Compound & Space group & System & Method & Remark & Result \\
\hline
Pd5ZnBi & P4/mmm & (001) plane strained biaxially by +3% & DFT-PBEsol & doubtful & DOS near E_F (about ±0.2 eV) 0.625 states/eV per atom; E_strained − E_unstrained 9.131 meV per atom \\
Ba2AgCd4Al3 & P-4m2 & using the Ba2AgIn4Al3 cell parameters & DFT (LDA) & doubtful & DOS near E_F (about ±0.2 eV) 0.651 states/eV per atom \\
Pt2NiPdGe2 & P-4m2 & - & PBEsol+SOC & - & DOS near E_F (about ±0.2 eV) 0.188 states/eV per atom \\
CdY2Cu2 & P4/mbm & - & DFT (r2SCAN) & - & DOS near E_F (about ±0.2 eV) 0.844 states/eV per atom \\